DFT results

We ran DFT-PBEsol on Ti diffusion along the Σ11 (113)[1-10] symmetric tilt grain boundary in fcc Cu (remark: the same calculation in r2SCAN missed its lab check) and found that its energy of substitutional Ti relative to the lowest-energy Ti configuration there is 0.00 eV and its energy difference between the substitutional Ti–vacancy pair on Cu sites and the most stable state of Ti there is 0.75 eV. When Ti diffusion along the coincidence interface of Mo(110) with Ti-terminated TiN(111) (matched at 14:13 surface cells, rotated by 0.8°, TiN strained by 0.2% and -2.7%) is calculated with RPBE (remark: the same calculation in r2SCAN missed its lab check; an idealized interface), the energy of substitutional Ti relative to the lowest-energy Ti configuration there is 0.00 eV and the energy difference between the substitutional Ti–vacancy pair on Mo sites and the most stable state of Ti there is 2.62 eV. When intergranular diffusion of Ti in fcc Ir along the (321)[$\bar{1}$11] symmetric tilt CSL boundary (Σ7) is calculated with DFT-r2SCAN (remark: this method missed its lab check), the energy of substitutional Ti relative to the lowest-energy Ti configuration there is 0.00 eV and the energy difference between the substitutional Ti–vacancy pair on Ir sites and the most stable state of Ti there is 1.19 eV.